{"compound": "Mg7Pd2In2 intermetallic", "space_group": "Immm", "method": "r²SCAN", "nearest neighbours (Mg–Pd) [Å]": 2.71, "nearest neighbours (Mg–Mg) [Å]": 2.83, "nearest neighbours (Pd–In) [Å]": 2.87}